Simulation summary

formula & symmetry & system & theory & remark & result \\
\hline
Mg4Pt2Ag & R-3m & -2.4% biaxial strain in the (0001) plane & PET-OMat-S (machine-learned potential) & - & elastic strain energy 10.34 meV atom⁻¹; mean in-plane stress σ_∥ (positive = tensile) -3.736 GPa \\
brookite TiO2 & Pbca & +1.12% shear strain between [001] and [010] & DFT (PBEsol) & - & elastic strain energy 0.358 meV atom⁻¹; shear stress τ 0.971 GPa \\
Sr2ScTaO6 & P4/mmm & uniaxial [001] strain of +1.5% & r2SCAN meta-GGA & - & elastic strain energy 2.322 meV atom⁻¹; stress along the uniaxial loading direction (positive for tension) 3.926 GPa \\
Sc6Ru4FeCo & P4/mmm & +1% uniaxial strain along [100] & CHGNet 0.3.0 (machine-learned potential) & - & elastic strain energy 0.266 meV atom⁻¹; stress along the uniaxial loading direction (positive for tension) 0.535 GPa \\
MgZn2O3 & I-4m2 & +2% (110) biaxial strain & DFT-LDA & - & elastic strain energy 2.681 meV atom⁻¹; mean in-plane stress σ_∥ (positive = tensile) 1.811 GPa \\
TiSnPtS6 & R3 & +2% biaxial strain in the (0001) plane & rev-vdW-DF2 & doubtful: the cells may differ in a second way, such as a distortion that only some of them made, so their differences needn't come from the stated change & elastic strain energy 6.635 meV atom⁻¹; mean in-plane stress σ_∥ (positive = tensile) 2.291 GPa \\
NiAs-type AlP & P63/mmc & -0.75% biaxial strain in the (11-20) plane & PET-OMAD-S (machine-learned potential) & - & elastic strain energy 0.906 meV atom⁻¹; mean in-plane stress σ_∥ (positive = tensile) -1.307 GPa \\
IrMn3Ag2 & Pm & -3% biaxial strain in the (001) plane, other dimensions held & CHGNet 0.3.0 (machine-learned potential) & doubtful & elastic strain energy 20.66 meV atom⁻¹; mean in-plane stress σ_∥ (positive = tensile) -7.113 GPa \\
Ba2TiSnO6 & P4/mmm & +5.4% shear strain between [001] and [110] & r2SCAN meta-GGA & - & elastic strain energy 14.21 meV atom⁻¹; shear stress τ 6.271 GPa \\
Ag2SnSSe2 & Cmc21 & under +2.25% shear between [010] and [100] & r2SCAN meta-GGA & - & elastic strain energy 0.466 meV atom⁻¹; shear stress τ 0.248 GPa \\
ordered Mg0.2Cd0.4Zn0.4O & P1 & -3% (001) biaxial strain, out-of-plane dimension fixed & r2SCAN meta-GGA & doubtful: two programs disagree under PBEsol & elastic strain energy 22.39 meV atom⁻¹ \\
ScPd6Sb & P4/mmm & +1.2% biaxial strain in the (100) plane & SevenNet-l3i5 (machine-learned potential) & - & elastic strain energy 3.492 meV atom⁻¹; mean in-plane stress σ_∥ (positive = tensile) 2.805 GPa \\